When LaMg2Ga4 (space group Immm) is calculated with DFT (r2SCAN), the electric field gradient Vzz at La is -4.64 ×10²¹ V/m², the EFG asymmetry (La) is 0.89, the La NQCC (absolute value) is 23.1 MHz, the position of the highest-frequency peak in the lanthanum NQR spectrum is 4.53 MHz, the electric field gradient Vzz at Mg is -1.47 ×10²¹ V/m² and the EFG asymmetry (Mg) is 0.32.
When CuPdAsO6 (space group P-31c) is calculated with DFT (r2SCAN), the formation energy from the elements is -0.75 eV atom⁻¹.